* Zn8Si18O41(BO3)2 (100) (C2, No. 5): r2SCAN meta-GGA specific surface energy 0.96 J/m2
* ReB3 (P-6m2), (10-11) surface: r2SCAN meta-GGA specific surface energy 3.57 J/m2
* Ca3Ti2O7 (Pnma, No. 62): DD-r²SCANH difference between the lowest direct and fundamental band gaps (E_dir − Eg) in DD-r2SCANH 0.05 eV
* Bi4As4O11S (P1, No. 1): r²SCAN+D4 shear elastic modulus 21 GPa, E-modulus 51 GPa